Calculations on the (11-20) face of ScGaO3 (#185) with DFT (r2SCAN) yield an IP of 6.68 eV.